{"compound": "splitting of adsorbed SiH₃I into adsorbed SiH₂I and one hydrogen adatom on the silicon-terminated (210) face of HfSi (axis lengths b < c < a)", "method": "optB88-vdW//rev-vdW-DF2", "remark": "the same calculation in rev-vdW-DF2 missed its lab check; the barrier may be far too high, as the path may not begin at the reactant's lowest pose; it probably has a faster way to split", "activation barrier relative to the adsorbed reactant [eV]": 0.44, "energy of the activated complex relative to the reactant in the gas phase [eV]": -1.43}
{"compound": "Cl diffusion along the coincidence interface of Cu(111) with Al-terminated wurtzite AlN(0001)", "system": "near-coincidence 13:9 cell, rotated through 13.9°, AlN layer under -2.2% and -2.2% in-plane strain", "method": "RPBE", "remark": "the same calculation in r2SCAN missed its lab check; an idealized interface", "energy penalty for substitutional occupancy by Cl relative to its most stable state there [eV]": 0.00, "relative energy of the substitutional Cl–vacancy pair on Cu sites, referenced to the most stable Cl state there [eV]": 0.45, "energy of interstitial or interstitialcy Cl above the most favourable Cl configuration there [eV]": 1.47}